Computed values

Compound & Symmetry & System & Method & γ_surf [J m-2] \\
\hline
(110) Mo₂W surface & I4/mmm & 4.4 Å film & PET-OMat-S (machine-learned potential) & 2.79 \\